Computed values

[DFT-PBEsol] SrCd2Ge2 (I4/mmm, tetragonal): heat of formation = -0.34 eV per atom
[DFT-PBEsol] ZrNbO4 (P4/mmm, tetragonal), sheared by +3.38% between the [110] and [001] axes: N(E) within ~0.2 eV of E_F = 0.719 states/eV per atom, E(ε) − E(0) = 2.354 meV atom⁻¹, shearing stress (τ) = 2.150 GPa
[DFT-PBEsol] TiSiO4 (P2/c), at 8 GPa: calculated smallest valence-to-conduction band gap at the same k-point = 2.796 eV
[DFT-PBEsol] K4SnO4 (P-1), -1.5% biaxial strain in the (001) plane, other dimensions held: calculated E_gap = 2.50 eV
[rVV10] CaSn3O4, 2D sheet: calculated E_gap = 1.68 eV
[DFT-PBE] Nb4Al3C6 (P6_3/mmc, hexagonal) (remark: doubtful: it includes the strain energy of another functional's geometry): heat of formation = -0.38 eV per atom
[DFT-PBEsol] NbWAl6 (P4/mmm, tetragonal), external pressure of 12 GPa: cell volume per atom = 14.2 Å³/atom
[HSE06@PBE] HfF2I2 (Cmmm): calculated E_gap = 2.73 eV
[PET-MAD-S 1.6 (machine-learned potential)] PtGe2 (Pnnm, orthorhombic), biaxially strained by +2% in the (001) plane: E(ε) − E(0) = 7.910 meV atom⁻¹, average of the two in-plane principal stresses (tension taken as positive) = 3.491 GPa
[rev-vdW-DF2] PbAl2Te4 (I422, tetragonal): lowest optical phonon frequency at Γ (imaginary shown as negative) = -33.88 cm⁻¹
[MACE-MPA-0 (machine-learned potential)] SnOS (P2_13, cubic): bulk modulus = 88 GPa
[DFT-PBEsol] BAlP2 (R3m, rhombohedral) (remark: without LO-TO splitting): highest Γ-point phonon frequency = 706 cm⁻¹
[DFT (r2SCAN)] 15R-SiC (R3m), -1% biaxial strain in the (0001) plane: out-of-plane strain normal to (0001) = 0.183 %
[PBE+D3(BJ)] hexagonal GaN: calculated smallest valence-to-conduction band gap at the same k-point = 1.926 eV [observed: band gap = 3.39 eV (300 K)]
[DFT-PBE] Co2MoVP4 (P-6m2, hexagonal): heat of formation = -0.64 eV per atom
[DFT (LDA)] WNbSTe3, sheet: N(E) within ~0.2 eV of E_F = 0.489 states/eV per atom
[DFT (LDA)] Ti4VCN4 (R3m, rhombohedral), biaxially strained by +0.75% in the (0001) plane: N(E) within ~0.2 eV of E_F = 0.438 states/eV per atom, E(ε) − E(0) = 1.946 meV atom⁻¹, average of the two in-plane principal stresses (tension taken as positive) = 4.506 GPa
[PET-OMat-S (machine-learned potential)] Hf4VN5 (R-3m, rhombohedral): cell volume per atom = 11.2 Å³/atom
[PET-OMAD-S (machine-learned potential)] B2 MgAg (Pm-3m), +1.5% uniaxial strain along [110]: lowest optical phonon frequency at Γ (imaginary shown as negative) = 204.7 cm⁻¹
[RPBE] Cd3CSe (Pmmm, orthorhombic): cell volume per atom = 22.7 Å³/atom
[MACE-MPA-0 (machine-learned potential)] In5Al2Sb7 (R3m, rhombohedral): Hill shear modulus = 18.47 GPa, aggregate Young's modulus Y (VRH) = 48.37 GPa, C11 = 72.29 GPa, C12 = 29.64 GPa, C13 = 24.42 GPa, C33 = 79.75 GPa
[WC] HfSiC2 (R3m), +1.5% biaxial strain in the (0001) plane: calculated smallest valence-to-conduction band gap at the same k-point = 1.275 eV
[TPSS] TaW2MoS8 (P3m1, trigonal) (remark: doubtful): N(E) within ~0.4 eV of E_F = 0.171 states/eV per atom
[SevenNet-0+D3(BJ) (machine-learned potential)] ordered Cd2Sn0.5Si0.5O4 (F-43m, cubic): polycrystalline P-wave velocity = 5.312 km/s, aggregate shear-wave velocity V_S = 2.375 km/s, Debye characteristic temperature from elastic data = 338.7 K
[DFT (r2SCAN)] In2AlP2As (P3m1, trigonal): hole conductivity effective mass (directional harmonic mean) = 0.206 mₑ
[DFT-PBEsol] PtPd2NiSi4 (Pm, monoclinic): shortest Pt–neighbor distance in the first coordination shell = 2.358 angstrom, maximum distance from Pt to its first-shell neighbors = 2.840 angstrom
[rigid-ion Morse (force field)] BaSr2MgGe2O8 (P-3m1, trigonal), biaxially strained by -1.5% in the (0001) plane: cell volume per atom = 14.1 Å³/atom
[DFT (r2SCAN)] ordered Cd0.75Zn0.25S0.5Se0.5 (Cmm2, orthorhombic): m_e* = 0.13 mₑ
[DFT-PBEsol] Au3Bi (Pmmn): cell volume per atom = 20.3 Å³/atom
[DFT-PBE] GaAl2N3 (Cm, monoclinic), biaxially strained by -0.5% in the (001) plane: maximum distance from Al to its first-shell neighbors = 1.920 angstrom, out-of-plane strain normal to (001) = 0.339 %
[DFT (LDA)] Sn2Ge2Se3Te (Pm), +3.38% shear strain between [010] and [001]: calculated E_gap = 0.50 eV
[MACE-MPA-0 (machine-learned potential)] Cu3Sn (P6_3/mmc, hexagonal), uniaxial [1-100] strain of -1.5% (remark: without LO-TO splitting): highest Γ-point phonon frequency = 193 cm⁻¹